Computed values

Formula  Space group  System  Theory  Remark  Result
cubic SnSc3B  Pm-3m  r2SCAN structure  LAK + Boltzmann transport with a constant relaxation time  the same calculation in r2SCAN missed its lab check on Hall coefficients for a constant mean free path; the mean Hall coefficient's sign depends on the scattering that is assumed  ordinary weak-field Hall coefficient at 295 K (negative if electron-like) -26.8 ×10⁻¹⁰ m³/C
hexagonal SnPb3Zr5  P63/mcm  r2SCAN structure  r2SCAN + SOC + Boltzmann transport with a constant relaxation time  the same calculation in r2SCAN missed its lab check on Hall coefficients for a constant mean free path; so anisotropic that a polycrystal's value can lie far from the mean  ordinary weak-field Hall coefficient at 295 K (negative if electron-like) (field along a) -1.17 ×10⁻¹⁰ m³/C; ordinary weak-field Hall coefficient at 295 K (negative if electron-like) (field along c) 12.0 ×10⁻¹⁰ m³/C; ordinary weak-field Hall coefficient at 295 K (negative if electron-like) (averaged over directions) 3.23 ×10⁻¹⁰ m³/C
orthorhombic PdBa  Cmcm  r2SCAN structure, axes a < c < b  LAK + Boltzmann transport with a constant relaxation time  the same calculation in r2SCAN missed its lab check on Hall coefficients for a constant mean free path; the mean Hall coefficient's sign depends on the scattering that is assumed; so anisotropic that a polycrystal's value can lie far from the mean  ordinary weak-field Hall coefficient at 295 K (negative if electron-like) (field along a) 50.0 ×10⁻¹⁰ m³/C; ordinary weak-field Hall coefficient at 295 K (negative if electron-like) (field along b) 60.0 ×10⁻¹⁰ m³/C; ordinary weak-field Hall coefficient at 295 K (negative if electron-like) (field along c) -44.7 ×10⁻¹⁰ m³/C; ordinary weak-field Hall coefficient at 295 K (negative if electron-like) (averaged over directions) 21.8 ×10⁻¹⁰ m³/C
Ga  Cmce  r2SCAN structure, axes a < c < b  r2SCAN + SOC + Boltzmann transport with a constant relaxation time  the same calculation in r2SCAN missed its lab check on Hall coefficients for a constant mean free path; a component's sign depends on the scattering that is assumed; so anisotropic that a polycrystal's value can lie far from the mean  ordinary weak-field Hall coefficient at 295 K (negative if electron-like) (field along a) -5.25 ×10⁻¹⁰ m³/C; ordinary weak-field Hall coefficient at 295 K (negative if electron-like) (field along b) -1.20 ×10⁻¹⁰ m³/C; ordinary weak-field Hall coefficient at 295 K (negative if electron-like) (field along c) -6.35 ×10⁻¹⁰ m³/C; ordinary weak-field Hall coefficient at 295 K (negative if electron-like) (averaged over directions) -4.27 ×10⁻¹⁰ m³/C